Simulation summary

The reaction Ru(EtCp)2 → C14H17Ru* + H* (by C-H scission; Ru(EtCp)2 = bis(ethylcyclopentadienyl)ruthenium) at a full inhibitor layer of benzaldehyde (bound by benzaldehyde → C7H5O* + ½ H2; 2.5 per nm²) on bare Ru(0001) (1.57 nm² cell, gas at 10 Pa) was studied in transition-state theory on optB88-vdW//r2SCAN+rVV10 (remark: not checked against measurements; assumes that the H is carried off; the inhibitors move aside, over an unknown barrier; with estimated vibrations), where its log10 of the net turnover frequency in s⁻¹ at 150 °C, neglecting competing reactions equals -10.9, its log10 of the net turnover frequency in s⁻¹ at 250 °C, neglecting competing reactions equals -9.1 and its log10 of the net turnover frequency in s⁻¹ at 350 °C, neglecting competing reactions equals -7.9.
gaseous Rh(N2) (name: (dinitrogen)rhodium) was studied in binary-encounter-Bethe (BEB) theory on Hartree-Fock orbitals with an ωB97M-V threshold (remark: not checked against measurements; Hartree-Fock's electronic state may differ from DFT's), where its peak electron-impact TICS equals 8.11 Å² and its electron kinetic energy at the ionisation cross-section peak (E<sub>peak</sub>) equals 80 eV.